Computed values

| Formula | Method | Remark | Result |
|---|---|---|---|
| single aluminum adatom on the clean tantalum-terminated (0001) surface of θ-TaN | transition-state theory on rev-vdW-DF2 | the same calculation in r2SCAN+rVV10 missed its lab check on barriers; only a scale, as the barrier is under 3 kT | Γ_hop per path in the easiest direction at 400 °C 1.8e+11 s⁻¹ |
| isolated Mo adatom on single-layer MoS₂ | transition-state theory on HSE06//r2SCAN+rVV10 with r2SCAN+rVV10's prefactor | the same calculation in r2SCAN+rVV10 missed its lab check on barriers; functionals disagree on its spin | Γ_hop per path in the easiest direction at 25 °C 2.4e+10 s⁻¹; Γ_hop per path in the easiest direction at 100 °C 6.5e+10 s⁻¹ |
| single Ru adatom on the Cu(111) surface alloy with 25 at.% Pt in the outermost layer | transition-state theory on PBEsol with r2SCAN+rVV10's prefactor | not checked against measurements; the added element's arrangement is assumed; only a scale, as the barrier is under 3 kT | Γ_hop per path in the easiest direction at 400 °C 1.1e+11 s⁻¹ |
| Ru adatom on a pseudomorphic monolayer of Rh on Ru(0001) | transition-state theory on PBEsol with r2SCAN+rVV10's prefactor | not checked against measurements; the added element's arrangement is assumed | Γ_hop per path in the easiest direction at 25 °C 6.8e+07 s⁻¹; Γ_hop per path in the easiest direction at 100 °C 5.4e+08 s⁻¹; Γ_hop per path in the easiest direction at 250 °C 5.7e+09 s⁻¹; Γ_hop per path in the easiest direction at 400 °C 2.1e+10 s⁻¹ |
| a single Cu adatom on one layer of pseudomorphic Ru on Ir(111) | transition-state theory on RPBE with r2SCAN+rVV10's prefactor | not checked against measurements; the added element's arrangement is assumed | Γ_hop per path in the easiest direction at 25 °C 3.1e+10 s⁻¹; Γ_hop per path in the easiest direction at 100 °C 7.3e+10 s⁻¹ |
| single Mg adatom on the adsorbate-free Ti-terminated TiN(111) face | transition-state theory on r2SCAN+rVV10 with rev-vdW-DF2's prefactor | this method missed its lab check on barriers; the program warned about an electronic state; the slab's magnetism may be an artefact; only a scale, as the barrier is under 3 kT | Γ_hop per path in the easiest direction at 25 °C 5.7e+11 s⁻¹; Γ_hop per path in the easiest direction at 100 °C 7.5e+11 s⁻¹; Γ_hop per path in the easiest direction at 250 °C 1e+12 s⁻¹; Γ_hop per path in the easiest direction at 400 °C 1.2e+12 s⁻¹ |
| single Co adatom on the Mo(110) surface alloy with 25 at.% Si in the outermost layer | transition-state theory on r2SCAN+rVV10 | not checked against measurements; functionals disagree on its spin; the added element's arrangement is assumed | Γ_hop per path in the easiest direction at 25 °C 14 s⁻¹; Γ_hop per path in the easiest direction at 100 °C 3000 s⁻¹; Γ_hop per path in the easiest direction at 250 °C 1.3e+06 s⁻¹; Γ_hop per path in the easiest direction at 400 °C 3.9e+07 s⁻¹ |
| a single Pd adatom on graphene | transition-state theory on PBEsol with r2SCAN+rVV10's prefactor | the same calculation in r2SCAN+rVV10 missed its lab check on barriers; only a scale, as the barrier is under 3 kT | Γ_hop per path in the easiest direction at 25 °C 3.6e+11 s⁻¹; Γ_hop per path in the easiest direction at 100 °C 5e+11 s⁻¹; Γ_hop per path in the easiest direction at 250 °C 7.4e+11 s⁻¹; Γ_hop per path in the easiest direction at 400 °C 9.1e+11 s⁻¹ |
| a single Ir adatom on Rh(111) under 3% of biaxial compression | transition-state theory on PBEsol | not checked against measurements; functionals disagree on its spin | Γ_hop per path in the easiest direction at 25 °C 3e+08 s⁻¹; Γ_hop per path in the easiest direction at 100 °C 1.7e+09 s⁻¹; Γ_hop per path in the easiest direction at 250 °C 1.3e+10 s⁻¹; Γ_hop per path in the easiest direction at 400 °C 3.9e+10 s⁻¹ |
| Rh monomer on bare ZrN(100) | transition-state theory on RPBE with r2SCAN+rVV10's prefactor | the same calculation in r2SCAN+rVV10 missed its lab check on barriers; the program warned about an electronic state | Γ_hop per path in the easiest direction at 25 °C 0.17 s⁻¹; Γ_hop per path in the easiest direction at 100 °C 69 s⁻¹; Γ_hop per path in the easiest direction at 250 °C 63000 s⁻¹; Γ_hop per path in the easiest direction at 400 °C 2.8e+06 s⁻¹ |
| isolated Ir adatom on O-covered W(110) (0.5 ML O in threefold hollows, 2×1 structure) | transition-state theory on rev-vdW-DF2 with r2SCAN+rVV10's prefactor | the same calculation in r2SCAN+rVV10 missed its lab check on barriers | Γ_hop per path in the easiest direction at 25 °C 2.2e-08 s⁻¹; Γ_hop per path in the easiest direction at 100 °C 0.00023 s⁻¹; Γ_hop per path in the easiest direction at 250 °C 8.2 s⁻¹; Γ_hop per path in the easiest direction at 400 °C 2800 s⁻¹ |
| single Mo adatom on the Co(0001) surface alloy with 25 at.% Al in the outermost layer | transition-state theory on RPBE | not checked against measurements; a lower route may have been missed; the program warned about an electronic state; the added element's arrangement is assumed | Γ_hop per path in the easiest direction at 25 °C 1.6e-06 s⁻¹; Γ_hop per path in the easiest direction at 100 °C 0.0075 s⁻¹; Γ_hop per path in the easiest direction at 250 °C 120 s⁻¹; Γ_hop per path in the easiest direction at 400 °C 25000 s⁻¹ |
| a single Ni adatom on Si(100)-(2×1), with one Cl on each dimer atom | transition-state theory on rev-vdW-DF2 with r2SCAN+rVV10's prefactor | the same calculation in r2SCAN+rVV10 missed its lab check on barriers; it lies within the top layers, so is no ordinary adatom | Γ_hop per path in the easiest direction at 25 °C 2.1e-06 s⁻¹; Γ_hop per path in the easiest direction at 100 °C 0.012 s⁻¹; Γ_hop per path in the easiest direction at 250 °C 230 s⁻¹; Γ_hop per path in the easiest direction at 400 °C 53000 s⁻¹ |
| a single Cu adatom on bare β-Si3N4(0001) | transition-state theory on rev-vdW-DF2 with r2SCAN+rVV10's prefactor | the same calculation in r2SCAN+rVV10 missed its lab check on barriers; the surface is metastable, as it has a lower form | Γ_hop per path in the easiest direction at 25 °C 1400 s⁻¹; Γ_hop per path in the easiest direction at 100 °C 110000 s⁻¹; Γ_hop per path in the easiest direction at 250 °C 1.5e+07 s⁻¹; Γ_hop per path in the easiest direction at 400 °C 2.2e+08 s⁻¹ |
| Rh monomer on bare TiC(100) | transition-state theory on rev-vdW-DF2 with r2SCAN+rVV10's prefactor | the same calculation in r2SCAN+rVV10 missed its lab check on barriers | Γ_hop per path in the easiest direction at 25 °C 1.1e+09 s⁻¹; Γ_hop per path in the easiest direction at 100 °C 5.6e+09 s⁻¹; Γ_hop per path in the easiest direction at 250 °C 3.7e+10 s⁻¹; Γ_hop per path in the easiest direction at 400 °C 1.1e+11 s⁻¹ |
| single Cu adatom on the Ta(110) surface alloy with 25 at.% Pt in the outermost layer | transition-state theory on r2SCAN+rVV10 | not checked against measurements; the added element's arrangement is assumed | Γ_hop per path in the easiest direction at 25 °C 12000 s⁻¹; Γ_hop per path in the easiest direction at 100 °C 560000 s⁻¹; Γ_hop per path in the easiest direction at 250 °C 4.5e+07 s⁻¹; Γ_hop per path in the easiest direction at 400 °C 5.1e+08 s⁻¹ |
| single Ir adatom on the adsorbate-free W-terminated WC(0001) face | transition-state theory on r2SCAN+rVV10 | this method missed its lab check on barriers; the search for paths was incomplete; a saddle lies slightly off the traced path | Γ_hop per path in the easiest direction at 25 °C 0.064 s⁻¹; Γ_hop per path in the easiest direction at 100 °C 35 s⁻¹; Γ_hop per path in the easiest direction at 250 °C 45000 s⁻¹; Γ_hop per path in the easiest direction at 400 °C 2.4e+06 s⁻¹ |
| single Au atom adsorbed on Au(111) | transition-state theory on RPBE with r2SCAN+rVV10's prefactor | the same calculation in r2SCAN+rVV10 missed its lab check on barriers; only a scale, as the barrier is under 3 kT | Γ_hop per path in the easiest direction at 250 °C 1.1e+11 s⁻¹; Γ_hop per path in the easiest direction at 400 °C 1.9e+11 s⁻¹ |
| isolated C adatom on Pd(111) | transition-state theory on PBEsol | the same calculation in r2SCAN+rVV10 missed its lab check on barriers | Γ_hop per path in the easiest direction at 25 °C 160 s⁻¹; Γ_hop per path in the easiest direction at 100 °C 25000 s⁻¹; Γ_hop per path in the easiest direction at 250 °C 8e+06 s⁻¹; Γ_hop per path in the easiest direction at 400 °C 2e+08 s⁻¹ |
| isolated N adatom on Ti(0001) | transition-state theory on r2SCAN+rVV10 with PBEsol's prefactor | this method missed its lab check on barriers | Γ_hop per path in the easiest direction at 25 °C 220000 s⁻¹; Γ_hop per path in the easiest direction at 100 °C 7.6e+06 s⁻¹; Γ_hop per path in the easiest direction at 250 °C 4.2e+08 s⁻¹; Γ_hop per path in the easiest direction at 400 °C 4e+09 s⁻¹ |
| adsorbed W monomer on clean NiSi(010) (Miller indices referred to the Pnma cell with shortest edge b) | transition-state theory on r2SCAN+rVV10 | this method missed its lab check on barriers; the thin slab distorts; the surface is metastable, as it has a lower form | Γ_hop per path in the easiest direction at 25 °C 1.4e-28 s⁻¹; Γ_hop per path in the easiest direction at 100 °C 2.1e-20 s⁻¹; Γ_hop per path in the easiest direction at 250 °C 4.3e-11 s⁻¹; Γ_hop per path in the easiest direction at 400 °C 6.2e-06 s⁻¹ |
| W monomer on bare AlN(101̄0) | transition-state theory on HSE06//r2SCAN+rVV10 with r2SCAN+rVV10's prefactor | the same calculation in r2SCAN+rVV10 missed its lab check on barriers; assumes that the spin changes freely along the path | Γ_hop per path in the easiest direction at 25 °C 3.5e+07 s⁻¹; Γ_hop per path in the easiest direction at 100 °C 3.5e+08 s⁻¹; Γ_hop per path in the easiest direction at 250 °C 4.9e+09 s⁻¹; Γ_hop per path in the easiest direction at 400 °C 2.1e+10 s⁻¹ |